Computed values

Q: What does RPBE give for an isolated cobalt adatom on the (100) surface of copper subjected to 3% tensile biaxial strain (remark: the same calculation in r2SCAN+rVV10 missed its lab check on metal adatoms)?
A: The E_b of the adatom relative to the free atom (negative = bound) is -2.689 eV.